Simulation summary

* intermetallic Au3GaBi2 in I4/mmm, #139: HSE12s density of electronic states g(E) within roughly 0.2 eV on either side of the Fermi level 0.381 states/eV per atom
* intermetallic Co2Fe in C2/c, #15, uniaxially strained by +2.4% along [010]: EAM (force field) V/N 11.3 Å^3/atom